Simulation summary

Formula & Symmetry & Case & Functional & Remark & Electron affinity [eV] \\
\hline
(010)-oriented Y$_{2}$ScAlN$_{4}$ surface & C2/m, monoclinic & 6.5 Å slab & HSEsol & doubtful: the cells may differ in a second way, such as a distortion that only some of them made, so their differences needn't come from the stated change & 1.7 \\